DFT results

Q: What does HSE06 ΔSCF on r2SCAN+rVV10 geometries give for an N atom (bonded to 2 C and Zr, and to Zn of the surface) of intact adsorbed ZrCp(NMe2)3 on bare a-InGaZnO4 surface (0.86 nm⁻² coverage) (remark: not checked against measurements; one small patch, and a learned potential made the glass; at best metastable, as a reacted form is lower)?
A: The N 1s chemical shift relative to N bonded to 2 C and Zr in gaseous cyclopentadienyltris(dimethylamido)zirconium, averaged over 3 such atoms is 1.49 eV.

Task: estimate the PBEsol ΔSCF on r2SCAN+rVV10 geometries result for an N atom (in H3N2; bonded to H and N, and to Sn of the surface; accepting 2 H bonds from O) of the adsorbed product of the step OH* + N2H4 → NHNH2* + H2O on hydroxylated SnO2(110) surface of rutile carrying 4.7 terminal plus 4.7 bridging OH per nm² (0.78 nm⁻² coverage) (remark: not checked against measurements; the product may have lower forms).
Answer: BE(N 1s) − BE(N 1s, N bonded to 2 H and N in N2H4 gas) -1.90 eV